Calculated properties

formula	symmetry	functional	computed VBM–CBM gap [eV]
Ta2CO	P3m1	HSE03	0.00